DFT results

* the reaction CO2* → CO* + O* on Rh(111): harmonic transition-state theory on rev-vdW-DF2 (remark: this method missed its lab check on barriers) log10 of the rate constant of the forward reaction in s⁻¹ at 200 °C 6.3, log10 of the rate constant of the forward reaction in s⁻¹ at 300 °C 7.0, log10 of the rate constant of the forward reaction in s⁻¹ at 400 °C 7.6, log₁₀(k_−1/s⁻¹), reverse step, per site with θ = 1 for each reacting adsorbate, T = 300 °C 0.6, log10 of the reactive sticking probability at 300 °C -5.4
* pristine Ru(0001), HfCl4 adsorbed on a full inhibitor layer of pentanenitrile (bound by BuCN → C5H8N* + ½ H2; 2.5 per nm²), less one molecule per cell,, 1.57 nm² cell: transition-state theory on optB88-vdW//r2SCAN+rVV10 (remark: not checked against measurements; with estimated vibrations) Arrhenius activation energy E<sub>a</sub>,des for desorption of the intact molecule, T = 250 °C 3.07 eV, log10 of the first-order rate constant for molecular desorption in s⁻¹ at 150 °C -19.0, log10 of the first-order rate constant for molecular desorption in s⁻¹ at 250 °C -12.0, log10 of the first-order rate constant for molecular desorption in s⁻¹ at 350 °C -7.3
* amorphous InGaZnO4 with 6.9 OH per nm², reaction O-Mg(C5H5)* + H2O → O-Mg(OH)* + CpH (co-reactant's ligand exchange; following O-H* + MgCp2 → O-Mg(C5H5)* + CpH; the grafted Mg is bonded to one O and one OH of the surface), 1.16 nm² cell: r2SCAN+rVV10 (remark: one patch of a glass that a learned potential made) zero-point energy correction to the activation energy from the adsorbed state -0.13 eV, ZPE correction to the transition state energy, referenced to the separated reactants -0.02 eV, zero-point vibrational energy (ZPVE) correction to the adsorption energy of the reactant before it reacts 0.11 eV, ZPE contribution to the overall reaction energy, with reactants and products both at infinite separation 0.03 eV
* an isolated pair of neutral C and S atoms, lowest electronic state found, head-on collision, by centre-of-mass energy: scalar-relativistic PBE0 (remark: not checked against measurements) classical turning point at 1000 eV 0.3021 angstrom
* bare W(110) surface, O atom (bonded to C, and to 2 W of the surface) of intact adsorbed EtCOOH, coverage 0.88 per nm²: RPBE ΔSCF on r2SCAN+rVV10 geometries (remark: its lab check passed, but had no case like this) O 1s binding energy (referenced to the Fermi level, calibrated to one measured line) 531.60 eV
* a perfect crystal of fcc Ir, pulled normal to (113) at 0 K with the lateral lattice held and no shear, in its smallest cell, which allows no slip, tension positive: DFT (PBEsol) σ<sub>nn</sub>(ε = 18%) 53.6 GPa, σ<sub>nn</sub>(ε = 19.5%) 53.7 GPa, σ<sub>nn</sub>(ε = 20.25%) 53.7 GPa, σ<sub>nn</sub>(ε = 21%) 53.6 GPa, σ<sub>nn</sub>(ε = 24%) 52.8 GPa, σ<sub>nn</sub>(ε = 27%) 51.6 GPa
* 3-layer stack of α-In2Se3 (fourfold side down) in AbBcA BaAcB AbBcA stacking, sites lettered from the bottom, anions in capitals: r2SCAN+rVV10 lattice constant a (taken from the isolated layer and kept fixed) 4.028 angstrom
* a-SiO<sub>2</sub> with a surface OH coverage of 4.1 per nm², reaction O-H* + HfCl4 → O-HfCl3* + HCl at a full inhibitor layer of 2,2,6,6-tetramethyl-3,5-heptanedione (enol) (bound by Hthd + OH* → C11H19O2* + H2O; 1.4 per nm²), 1.45 nm² cell: optB88-vdW//r2SCAN+rVV10 (remark: not checked against measurements; one patch of a glass that a learned potential made; the reference layer relaxed to a lower form; the slab has a lower form) ΔE, separated reactants → adsorbed products -0.63 eV, overall reaction energy, separated reactants to separated products -0.77 eV
* amorphous indium gallium zinc oxide with an atomic ratio of In:Ga:Zn = 5:1:3, O atom (bonded to 3 In; 3.13 Å from the defect) at interstitial H (charge -1; as a hydroxyl; nearest metals In at 2.4 Å, In at 2.6 Å, In at 2.6 Å, Ga at 2.7 Å and In at 3.0 Å): HSE06 on r2SCAN geometries (remark: such values missed their lab check; a learned potential made the glass; the structure isn't a minimum in HSE06; it may ionize in a larger cell; metals trap two of the electrons, and in HSE06 such forms are almost never as stable as charge +1) NQCC C_Q for ¹⁷O 4.72 MHz
* gas-phase reaction GaH2(OMe) → GaH3 + HCHO: PBE0-D3(BJ) imaginary frequency of the transition state (absolute value) 237 cm-1, transition-state C-H bond length (bond being broken) 1.991 angstrom, transition-state Ga-O bond length (bond being broken) 2.175 angstrom, forming Ga-H bond length in the transition state 1.621 angstrom
* the reaction Mo(Cp)* → Mo(cyclo[CCHCHCHCH])* + H* on Mo/N-terminated β-Mo2N(001): harmonic transition-state theory on optB88-vdW//rev-vdW-DF2 (remark: the same calculation in rev-vdW-DF2 missed its lab check on barriers) log10 of the rate constant of the forward reaction in s⁻¹ at 200 °C 5.3, log10 of the rate constant of the forward reaction in s⁻¹ at 300 °C 6.5, log10 of the rate constant of the forward reaction in s⁻¹ at 400 °C 7.4, log₁₀(k_−1/s⁻¹), reverse step, per site with θ = 1 for each reacting adsorbate, T = 300 °C 7.1
* Cl substituting for Co at the coincidence interface of Si-terminated CoSi2(111) with bcc Ta(110), substituting on the most compressed Co site, one solute atom per 1.22 nm², matched at 5:8 surface cells, rotated by 24.7°, Ta strained by 0.5% and -1.5%: r2SCAN meta-GGA (remark: not checked against measurements; an idealized interface, with no sites tried inside the Ta) segregation energy relative to a substitutional site in bulk CoSi<sub>2</sub> (negative = favorable segregation) 1.83 eV
* the gas-phase dissociation CHF2CF2CHF2⁻ (in loosely held pieces) → CHF2CFCHF2 + F⁻, parent molecule: 1,1,2,2,3,3-hexafluoropropane: ωB97M-V//ωB97X-D3(BJ) (remark: not checked against measurements; the ion is at best metastable) dissociation energy at 0 K 1.61 eV
* amorphous indium gallium zinc oxide with an atomic ratio of In:Ga:Zn = 3:1:2, In atom (bonded to 5 O; to 4 O without the defect; 3.39 Å from the defect) at an O vacancy (charge +2; the missing O was bonded to 1 In, 1 Ga and 2 Zn; nearest metals Zn at 2.6 Å, Zn at 2.9 Å, Ga at 3.1 Å, In at 3.1 Å and In at 3.4 Å): r2SCAN meta-GGA (remark: such values missed their lab check, which had only other elements; a learned potential made the glass; includes a lasting rearrangement of the glass) C_Q(¹¹⁵In) 279 MHz, EFG asymmetry parameter η 0.56
* Al–N bond cleavage in Al(OH)<sub>2</sub>(H<sub>2</sub>O)-NHAl(OH)<sub>2</sub>(H<sub>2</sub>O) (a cluster model of AlN) by HBr in aqueous solution, 3 further explicit waters, etchant at 1 mol/L, its parts already together, direct path with no adduct: ωB97M-V/SMD//B3LYP-D4 (remark: this method missed its lab check; the metal has fewer neighbors than in many solids, so may react far more easily than its film; the metal may hold too few waters; ωB97M-V's barriers on metals are below measured ones; forms with a further bridge, which can be much lower, were left out) activation free energy at 25 °C (largest rise from the reactants or any earlier minimum) 67.9 kJ mol⁻¹, log₁₀(k<sub>TST</sub>/s⁻¹) per bond (25 °C, [preassociated etchant] = 1 M) 0.9
* Ru<sub>2</sub>Al<sub>3</sub> (space group I4/mmm), O hopping between interstitial positions, at the highest saddle for diffusion in three dimensions, O next to 3 Al and 2 Ru: r2SCAN meta-GGA minimum O-Al distance 1.77 angstrom, minimum O-Ru distance 1.98 angstrom, distance between the O atom and the closest Al site of the perfect lattice 1.52 angstrom, O jump distance 3.22 angstrom